{"formula": "CsSnSe3", "sg": "P-1", "case": "(010) face", "xc": "the study of adsorption in HSE06 (starting from r²SCAN+rVV10's structures)", "remark": "at this coverage", "adsorption energy E_ads of H at the HSE06 level [eV]": 0.99}
{"formula": "Li3TeSe3Cl", "sg": "R3m", "xc": "r²SCAN+rVV10", "ρ [g/cm^3]": 3.46, "energy above the lowest-energy combination of other phases [meV atom⁻¹]": 47, "cohesive energy (E_coh) [eV/atom]": 3.14}